Compound	Space group	Theory	Remark	Highest phonon wavenumber at q = 0 (without LO–TO splitting) [cm-1]
NbW2Si6	C2/m	PET-OMAD-S (machine-learned potential)	without LO-TO splitting	391
WVO4	Cmmm	PET-OMat-S (machine-learned potential)	doubtful: it relaxed to a cell whose proportions differ from the given one's by over 8%; without LO-TO splitting	821
Cd3SSeTe	Cm	SevenNet-l3i5 (machine-learned potential)	without LO-TO splitting	244
YSc2AlN4	C2/m	PBE	without LO-TO splitting	645
PTeAsSe2	Cm	PET-OMat-S+D3(BJ) (machine-learned potential)	without LO-TO splitting	317
HfTaNbC3	P3m1	PBEsol	without LO-TO splitting	656
TiTa2W3	P2/m	EAM (force field)	without LO-TO splitting	275
BiSbSeTe2	R3m	PET-OMat-S+D3(BJ) (machine-learned potential)	without LO-TO splitting	171
Ta6CN5	Amm2	PBE	without LO-TO splitting	752
ordered Sc0.8In0.2N	C2/m	PBEsol	without LO-TO splitting	594
PdCoOSe	R3m	MACE-MPA-0 (machine-learned potential)	doubtful: it relaxed to a cell whose proportions differ from the given one's by over 8%; without LO-TO splitting	449
PdNiGe2	Pmm2	PBE	without LO-TO splitting	250
ordered Hf0.5Ti0.5Si2	Amm2	SevenNet-l3i5 (machine-learned potential)	without LO-TO splitting	398
Ga2Al2As3Sb	R3m	PET-MAD-S 1.6 (machine-learned potential)	without LO-TO splitting	365
PtPdSi	F-43m	PET-OMat-S (machine-learned potential)	without LO-TO splitting	309
HfPtSSe3	Pm	PBE+D3(BJ)	without LO-TO splitting	375